When the (10-12) BaHg<sub>2</sub>Te<sub>3</sub> surface (No. 189) is calculated with r2SCAN+rVV10, the surface energy σ is 0.3 J m-2. When the (21-31) Ni<sub>6</sub>Si<sub>2</sub>B surface (No. 189) (NM calculation) is calculated with GGA-PBEsol, the surface energy σ is 2.4 J m-2. When the (001) In<sub>4</sub>Bi<sub>3</sub> surface (No. 11) is calculated with r2SCAN+rVV10, the surface energy σ is 0.5 J m-2. When the (001) Sc<sub>6</sub>In<sub>4</sub>S<sub>13</sub> surface (No. 12) is calculated with r²SCAN, the surface energy σ is 0.3 J m-2.